DFT results

the aqueous cleavage of the Si-O bond of Si(OSiH3)3-OSiH3 (a cluster model of SiO2) by H3PO4 with H3O⁺, 3 further explicit waters, etchant at 1 mol/L, its parts already together, an alternative to the lowest path found, associative path
functional: r²SCAN-D4/SMD//B3LYP-D4
remark: this method missed its lab check
overall free-energy barrier ΔG‡ (25 °C, largest climb from the reactants or any earlier minimum): 87.8 kJ mol⁻¹

aqueous cleavage of the Si-O bond of Si((CH2)3NH2)(OH)2-OSiH3 (a cluster model of a low-k film or a silane's monolayer) by acid hydrolysis with H3O⁺, associative attack at 1 molar etchant, with 3 more water molecules included explicitly
functional: PBE0-D3(BJ)/SMD//B3LYP-D4
remark: this method missed its lab check
overall free-energy barrier ΔG‡ (25 °C, largest climb from the reactants or any earlier minimum): 93.2 kJ mol⁻¹
log10(k_Eyring/s⁻¹) per bond at 25 °C with 1 mol/L etchant: -3.5

the aqueous cleavage of the Si-O bond of Si(OSi(OH)3)F2-OSi(OH)3 (a cluster model of SiO2) by water (helped by H3PO4), 3 further explicit waters, etchant at 1 mol/L, associative path
functional: ωB97M-V/C-PCM//B3LYP-D4
remark: this method missed its lab check
overall free-energy barrier ΔG‡ (25 °C, largest climb from the reactants or any earlier minimum): 60.0 kJ mol⁻¹
log10(k_Eyring/s⁻¹) per bond at 25 °C with 1 mol/L etchant: 2.3

the aqueous cleavage of the Si-O bond of Si(OH)2F-OSiH3 (a cluster model of SiO2) by F⁻, 6 further explicit waters, etchant at 1 mol/L, associative path
functional: r²SCAN-D4/SMD//B3LYP-D4
remark: this method missed its lab check
overall free-energy barrier ΔG‡ (25 °C, largest climb from the reactants or any earlier minimum): 51.7 kJ mol⁻¹
log10(k_Eyring/s⁻¹) per bond at 25 °C with 1 mol/L etchant: 3.7

splitting of the silicon model compound SiH2(SiH3)-SiH3 at the Si-Si bond by HF in water, 6 extra explicit H2O, [etchant] = 1 M, direct, adduct-free alternative to the lowest pathway found
functional: PBE0-D3(BJ)/SMD//B3LYP-D4
remark: this method missed its lab check
overall free-energy barrier ΔG‡ (25 °C, largest climb from the reactants or any earlier minimum): 114.6 kJ mol⁻¹

oxidation of the Si–Si bond in the silicon cluster model SiH2F-SiH3 by ClO⁻ in aqueous solution, 3 extra explicit H2O, [etchant] = 1 M, multistep oxidation, not the lowest path found
functional: ωB97M-V/SMD//B3LYP-D4
remark: this method missed its lab check; only the oxidant's O transfer was searched, and its Cl transfer may be much faster
overall free-energy barrier ΔG‡ (25 °C, largest climb from the reactants or any earlier minimum): 49.5 kJ mol⁻¹

the aqueous cleavage of the Si-O bond of Si(OH)3-OSiH3 (a cluster model of SiO2) by HF2⁻, 6 further explicit waters, etchant at 1 mol/L, associative path
functional: ωB97M-V/C-PCM//B3LYP-D4
remark: this method missed its lab check
overall free-energy barrier ΔG‡ (25 °C, largest climb from the reactants or any earlier minimum): 60.8 kJ mol⁻¹
log10(k_Eyring/s⁻¹) per bond at 25 °C with 1 mol/L etchant: 2.1

aqueous-phase HCl attack cleaving the Nb–N linkage of the NbO(OH)2-NHNbO(OH)2 cluster representing an oxidized niobium nitride surface, pathway with the new ligand coordinating to the metal first, 3 additional explicit waters, preformed etchant complex at 1 mol/L
functional: PBE0-D3(BJ)/SMD//B3LYP-D4
remark: this method missed its lab check; the metal has fewer neighbors than in many solids, so may react far more easily than its film; the metal may hold too few waters; ωB97M-V's barriers on metals are below measured ones; forms with a further bridge, which can be much lower, were left out
overall free-energy barrier ΔG‡ (25 °C, largest climb from the reactants or any earlier minimum): 31.4 kJ mol⁻¹
log10(k_Eyring/s⁻¹) per bond at 25 °C with 1 mol/L pre-associated etchant: 7.3

Si–N bond-breaking reaction of Si(NHSiH3)(OH)2-NHSiH3 (a cluster representing silicon nitride) with HF and HCl in water, microsolvated by 3 additional H2O, c(preassociated etchant) = 1 mol/L, associative path
functional: ωB97M-V/C-PCM//B3LYP-D4
remark: this method missed its lab check; ωB97M-V's Si-N barriers are far below those from measured etch rates
overall free-energy barrier ΔG‡ (25 °C, largest climb from the reactants or any earlier minimum): 27.6 kJ mol⁻¹
log10(k_Eyring/s⁻¹) per bond at 25 °C with 1 mol/L pre-associated etchant: 8.0

the aqueous cleavage of the B-O bond of B(OH)2-OSi(OH)3 (a cluster model of borosilicate glass) by HF, 6 further explicit waters, etchant at 1 mol/L, an alternative to the lowest path found, associative path
functional: ωB97M-V/SMD//B3LYP-D4
remark: this method missed its lab check
overall free-energy barrier ΔG‡ (25 °C, largest climb from the reactants or any earlier minimum): 40.0 kJ mol⁻¹

aqueous-phase H3PO4 attack cleaving the Hf–N linkage of the Hf(OH)3-NHHf(OH)3 cluster representing an oxidized hafnium nitride surface, 3 additional explicit water molecules, 1 M etchant, pathway in which the metal first binds the incoming group
functional: r²SCAN-D4/SMD//B3LYP-D4
remark: this method missed its lab check; another path, with a much lower barrier, may be taken instead; rough, as its top isn't a saddle; the metal has fewer neighbors than in many solids, so may react far more easily than its film; the metal may hold too few waters; ωB97M-V's barriers on metals are below measured ones; forms with a further bridge, which can be much lower, were left out
overall free-energy barrier ΔG‡ (25 °C, largest climb from the reactants or any earlier minimum): 59.1 kJ mol⁻¹
log10(k_Eyring/s⁻¹) per bond at 25 °C with 1 mol/L etchant: 2.4

aqueous-phase rupture of the Si–O linkage by H2O in titanium silicate modeled as the cluster SiF3-OTi(OH)3, microsolvated by 3 additional waters, in pure water, associative channel, not the lowest located
functional: r²SCAN-D4/SMD//B3LYP-D4
remark: this method missed its lab check; the metal has fewer neighbors than in many solids, so may react far more easily than its film; the metal may hold too few waters; forms with a further bridge, which can be much lower, were left out
overall free-energy barrier ΔG‡ (25 °C, largest climb from the reactants or any earlier minimum): 56.0 kJ mol⁻¹